a 4-layer MoSe2 slab with the stacking sequence AbA BcB CbC BcB (stacking sequence read from the bottom up, capital letters denote anions) was studied in rev-vdW-DF2 (remark: not checked against measurements; sensitive to the choice of valence shells), where its E_b per interface equals 22.86 meV Å⁻². few-layer MoS2 (N = 6) with AbA BcB CaC BcB AbA BcB stacking (stacking sequence read from the bottom up, capital letters denote anions) was studied in r2SCAN+rVV10 (remark: not checked against measurements), where its E_b per interface equals 22.18 meV Å⁻².